We ran DFT-r2SCAN on an In atom (bonded to 5 O; 3.92 Å from the defect) at an O vacancy holding one H (charge -1; as H on metal; the missing O was bonded to 1 Ga and 2 Zn; nearest metals Ga at 1.8 Å, Zn at 2.1 Å, Zn at 2.6 Å, In at 2.9 Å and Ga at 3.1 Å) in InGaZnO₄ (amorphous, low density, 5.53 g/cm³) (remark: not checked against measurements; a learned potential made the glass; the structure isn't a minimum in HSE06; it may ionize in a larger cell; metals trap two of the electrons, and in HSE06 such forms are almost never as stable as charge +1; includes a lasting rearrangement of the glass; without the cell's charged background, about 0.2 eV higher per unit of positive charge; with the core hole its sign may differ) and found that its ΔE_B(In 1s, initial state) with respect to the pristine-film In average is 0.38 eV and its initial-state ΔBE(In 1s) vs. the same atom without the defect is 0.05 eV.